In5P2As3 [I-4m2]
functional: HSE06 hybrid DFT
formation energy from the elements: -0.34 eV atom⁻¹